rhombohedral Ag3K2FrSb2 [R-3m, rhombohedral] / PET-MAD-S 1.6 (machine-learned potential) / lowest ω_opt(Γ) (< 0 if imaginary) 39.01 cm⁻¹
orthorhombic CuHgBeSe3 [Imm2, orthorhombic] / PET-OMat-S (machine-learned potential) / lowest ω_opt(Γ) (< 0 if imaginary) 35.89 cm⁻¹